Simulation summary

Crystal & Space group & Functional & Remark & Total energy with respect to the Cmc21 configuration with 44% unlike-atom pairs [meV/atom] \\
\hline
VSi2C3 & Cm & r2SCAN+rVV10 & doubtful: it includes the strain energy of another functional's geometry & 14.23 \\